We ran DFT-PBEsol on Ba2Sr2PbGeS8 (Pm) (remark: doubtful: the cell and its end members may not have kept one structure) and found that its mixing energy relative to BaSrGeS$_{4}$ and BaSrPbS$_{4}$ in the P21/m structure is 9.088 meV atom⁻¹.